The reaction MoCp2H2 → MoH(C5H5)2* + H* (MoCp2H2 = bis(cyclopentadienyl)dihydridomolybdenum) on bare Ru(0001) (1.01 nm² cell, gas at 10 Pa) was studied in transition-state theory on r2SCAN+rVV10 (remark: this method missed its lab check on sticking probabilities; a higher saddle may lie on the way; a lower path may exist; a structure isn't fully relaxed; crowded by its periodic images; the adsorbed molecule has a nearly broken bond; with estimated vibrations), where its log₁₀ of the Arrhenius prefactor for the surface reaction starting from the adsorbed state, in s⁻¹, at 250 °C equals 13.1 and its base-10 logarithm of the unimolecular rate constant from the adsorbed state in s⁻¹ at 250 °C equals -3.2. Within transition-state theory on r2SCAN+rVV10, the reaction O-[C3H9Si]* + Ru(dmpd)2 → O-Ru(dmpd)* + [C3H9Si]dmpd (Ru(dmpd)2 = bis(2,4-dimethylpentadienyl)ruthenium) at a full inhibitor layer of (dimethylamino)trimethylsilane (bound by SiMe3(NMe2) + H* → SiC3H9* + C2H7N; 2.8 per nm²), less one molecule per cell, on amorphous SiO2 with 4.1 OH/nm² (1.45 nm² surface unit cell, gas-phase pressure of 10 Pa) (remark: not checked against measurements; from a constrained structure, not a true saddle; one patch of a glass that a learned potential made; the slab has a lower form; with estimated vibrations) is found to have a log₁₀ of the Arrhenius prefactor for the surface reaction starting from the adsorbed state, in s⁻¹, at 250 °C of 13.9 and a base-10 logarithm of the unimolecular rate constant from the adsorbed state in s⁻¹ at 250 °C of -13.6.